Computed values

compound, theory, calculated bandgap [eV]
barite-type CaSO₄, DFT-HSE06, 8.14